Compound; Symmetry; Case; Method; Result
monoclinic GaAlPSb; No. 10; neutral P_Sb center, cell size N_atoms = 32; DFT (PBEsol); calculated energy gap between occupied and unoccupied states 0.000 eV
trigonal Nb3W2Mo4; No. 164; (10-10) slab, slab thickness = 15.5 Å; hybrid DFT (HSE06); calculated band gap 0.00 eV